{"compound": "monoclinic PB₃O₆", "space_group": "C2", "method": "HSE06", "calculated band gap [eV]": 6.12}
{"compound": "KInP2S6", "space_group": "Imm2", "method": "r2SCANh", "remark": "doubtful: it includes the strain energy of another functional's geometry", "energy of mixing from InPS3 and KPS3 in the Immm structure [meV/atom]": -3.479}
{"compound": "rhombohedral Hg₇Se₅Te₂", "space_group": "R3̄m", "method": "r2SCAN", "lowest optical phonon at the zone centre (negative if imaginary) [cm⁻¹]": -76.12}
{"compound": "tetragonal BaSrPt", "space_group": "I4mm", "method": "r2SCAN", "remark": "doubtful", "mean Fermi velocity [10⁵ m/s]": 2.996}
{"compound": "trigonal InAl₅AsSb₅", "space_group": "P3m1", "method": "B1WC", "calculated smallest direct gap [eV]": 1.325}
{"compound": "cubic BaSrAgBi", "space_group": "F4̄3m", "system": "+4.5% biaxial strain in the (111) plane, other dimensions held", "method": "r2SCAN", "lowest optical phonon at the zone centre (negative if imaginary) [cm⁻¹]": 37.61}
{"compound": "tetragonal ZrAgGa₂", "space_group": "P4/mmm", "method": "BEEF-vdW", "remark": "without LO-TO splitting", "top optical phonon [cm-1]": 211}
{"compound": "hexagonal MgLaCu₂", "space_group": "P6₃/mmc", "method": "optB88-vdW", "calculated band gap [eV]": 0.00}
{"compound": "Cu2HgSnSTe3", "space_group": "Cm", "system": "at 3 GPa", "method": "HSE06", "volume [Å³/atom]": 26.6}
{"compound": "cubic Tl₂SCl₆", "space_group": "Fm3̄m", "method": "HSE06", "calculated band gap [eV]": 2.98}
{"compound": "cubic Si₄Ge₃C", "space_group": "P4̄3m", "method": "TM", "density of states within about 0.4 eV of the Fermi level [states/eV per atom]": 0.114, "energy of mixing from SiC and SiGe in the F-43m structure [meV/atom]": 259.2}
{"compound": "LiMgH3", "space_group": "R3c", "method": "r2SCAN", "lattice constant a [Å]": 4.937, "lattice constant c [Å]": 13.30, "density [g/cm³]": 1.216, "mean distance to the nearest neighbour [Å]": 1.918, "shortest distance from Li to its first shell of neighbours [Å]": 1.928, "longest distance from Li to its first shell of neighbours [Å]": 2.072}